First-principles data

r2SCAN meta-GGA predicts that a-In-Ga-O (In:Ga = 2:1) containing an H_i defect (remark: a learned potential made the glass; the activation energy is too high, to judge by measurements) has a spread (σ) between samples of the long-range migration energy barrier from the most stable site, charge +1 of 0.08 eV.
transition-state theory on r2SCAN+rVV10 predicts that the reaction O-H* + MoO2Cl2 → O-MoO2Cl* + HCl at a full inhibitor layer of acetic acid (bound by AcOH + OH* → C2H3O2* + H2O; 4.1 per nm²), less one molecule per cell, on amorphous TiO2 with 4.1 OH per nm² (1.46 nm² cell, gas at 10 Pa) (remark: not checked against measurements; one patch of a glass that a learned potential made; with estimated vibrations) has a log10 of the site-normalised net rate (s⁻¹) at 250 °C, parallel reactions not considered of 1.8, a log10 of the site-normalised net rate (s⁻¹) at 400 °C, parallel reactions not considered of 1.3 and a log10 of the site-normalised net rate (s⁻¹) at 550 °C, parallel reactions not considered of 0.9.
r2SCAN meta-GGA predicts that a Zn atom (neighbours O at 1.93, 2.05 and 2.08 Å; nearest metal Zn at 2.82 Å; 2.65 Å from the defect) with the most spin in its sphere at an O vacancy holding one H (charge 0; as H on metal; the missing O was bonded to 2 Ga and 1 Zn; nearest metals Ga at 1.8 Å, Ga at 1.9 Å, Zn at 2.6 Å, Ga at 3.5 Å and Zn at 3.6 Å) in amorphous In-Ga-Zn-O (In:Ga:Zn = 1:3:2) (remark: not checked against measurements; a learned potential made the glass; the isotropic part lacks core polarization; this form is never the stable one in HSE06) has an isotropic HFCC of ⁶⁷Zn of 430 MHz, a ⁶⁷Zn hyperfine tensor eigenvalue closest to zero of 419 MHz, an intermediate-magnitude principal component of the zinc-67 hyperfine interaction of 421 MHz and a principal value of A(⁶⁷Zn) with the largest magnitude of 449 MHz.
rev-vdW-DF2 predicts that the (100) facet of CoSi, Co/Si-terminated, with adsorbed Co atoms (A = 1.17 nm²) (remark: lies above a mixture of thinner and denser layers in rev-vdW-DF2; may be far too high, as forms that rebuild the surface were set aside) has a Φ at 12.8 adsorbates per nm² of 4.84 eV and an average Bader charge per adsorbate at a coverage of 12.8 nm⁻² of -0.09 e.
r2SCAN meta-GGA gives a V_O defect in the TaN(001)–a-Al₂O₃–TaN(001) sandwich (interface #1, 3.9 Å from the electrode's outermost atomic layer, in amorphous Al₂O₃, CN = 4 (Al), 8.0×10¹³/cm²) (remark: one site in one model; includes another atom's leaving its site; includes a wider rearrangement of the stack; not checked against measurements) a defect formation energy, E_F set by the metal electrode, μ from the total energy of the O₂ molecule of 6.26 eV and an energy to move O from this site to the nearer interface (negative if favorable) of 0.92 eV.
HSE06 on r2SCAN+rVV10 geometries predicts that an antiparallel bilayer of WSi2N4 on MoSi2N4 in AbBcBbA CbBaBbC stacking (stacking notation starts at the bottom, capitals mark anions, common in-plane lattice imposed on the layers) (remark: not checked against measurements) has an E_VBM(Γ) − E_vac (top side) of -5.570 eV, a share of the VBM partial charge density in layer 1 from the bottom of 2 %, a share of the VBM partial charge density in layer 2 from the bottom of 98 %, a conduction band minimum at K relative to the top vacuum level of -3.502 eV, a layer 1 contribution to the CBM (layers counted from the bottom) of 100 % and a layer 2 contribution to the CBM (layers counted from the bottom) of 0.00 %.
PBE0-D3(BJ)//ωB97X-D3(BJ) gives the gas-phase dissociative ionization e⁻ + Mo(NH2)3 → Mo(NH2)2⁺ + NH2 + 2 e⁻ (remark: not checked against measurements) a thermochemical threshold E_th(0 K) of 10.34 eV.
HSE06 hybrid DFT predicts that a nitrogen-site vacancy in 2H-aluminum nitride (charge +2, spin 1/2, about C3v symmetry, nucleus: Al with 3 N at 1.82 Å, 3.66 Å from the atom with the most spin) (remark: the isotropic part lacks core polarization) has a principal ²⁷Al hyperfine coupling of smallest magnitude of -2.97 MHz, a principal ²⁷Al hyperfine coupling of second-largest magnitude of -10.8 MHz and a largest-magnitude principal value of the ²⁷Al hyperfine tensor of -10.8 MHz.